{"compound": "ZrSi2-type TiGe2", "system": "(041)-oriented surface", "method": "DFT-r2SCAN", "surface energy per unit area [J m⁻²]": 1.13}
{"compound": "RuMoV2", "space_group": "Fm-3m", "system": "(211)-oriented surface", "method": "r2SCAN+rVV10", "surface energy per unit area [J m⁻²]": 3.55}